Simulation summary

Calculations on BaLaAuS3 (Cmcm) with r²SCAN+rVV10 yield a CBM effective mass of 1.10 m0.
Calculations on CaSr₂Sb₂ (P3̄m1, No. 164) with r²SCAN+rVV10 yield a CBM effective mass of 0.43 m0.
Calculations on CdGaAlTeS3 (P1) with r²SCAN+rVV10 yield a CBM effective mass of 0.26 m0.
Calculations on CdK₂CsH₅ (I4/mcm, No. 140) with DFT-r2SCAN yield a CBM effective mass of 0.60 m0.
Calculations on CuCmS2 (P21/c) with DFT-r2SCAN yield a CBM effective mass of 0.73 m0.
With r²SCAN+U, we obtain for Fe₄SrBaO₈ (Imm2, No. 44) a CBM effective mass of 17.00 m0.
With r²SCAN+rVV10, we obtain for C₂₂H₄₂Si₂ (P1̄, No. 2) a CBM effective mass of 6.40 m0.
Calculations on Cs5As2Br2 (Cmce) with r²SCAN+rVV10 yield a CBM effective mass of 2.30 m0.